We ran DD-PBE0 on HSE06 geometries on ruthenium in an interstitial position in diamond cubic silicon (charge 0, spin 1, about Td symmetry, nucleus: Si with 4 Si at 2.35 to 2.39 Å and 1 Ru at 2.74 Å, 2.74 Å from the atom with the most spin, mean of 6 alike) (remark: the isotropic part lacks core polarization) and found that its isotropic ²⁹Si hyperfine coupling a is 0.22 MHz and its axial ²⁹Si hyperfine coupling b (A∥ = a + 2b) is 0.58 MHz.